Simulation summary

Crystal  System  Method  Remark  Simultaneous adsorption energy of both reactant molecules (below zero when bound) [eV]
non-crystalline SiO2 with free OH at an areal density of 1.4 nm⁻²  etch step (*O)SiF3 + HF(g) + H2O(g) → *OH + H2O(g) + SiF4(g) (HF breaking the last Si-O back bond, with H2O as the proton's relay; once the site has reacted with 2 HF), at the silicon atom originally bound to fluorine at 1.56, 1.57 and 1.58 Å and to oxygen at 1.59 Å, with the 1.59 Å bond being cleaved, 1.45 nm² slab model  RPBE//r2SCAN+rVV10  not checked against measurements; a lower adsorbed state, with the proton already passed, may exist; one patch of a glass that a learned potential made; one site of one small amorphous model; the surface is metastable, as it has a lower form  -0.68